| crystal | symmetry | method | remark | result |
|---|---|---|---|---|
| Sc3GaO | P63/mmc, no. 194 | DFT-PBEsol | doubtful | 300 K lattice-scattering resistivity in the basal plane 175.6 μΩ cm; phonon resistivity ρ_ph parallel to c at T = 300 K 72.93 μΩ cm; λ_e-ph 0.596; electron mean free path λ (300 K) 2.200 nm |
| SiGeC3 | Cm, no. 8 | HSE12 | - | m_e* 0.56 m₀ |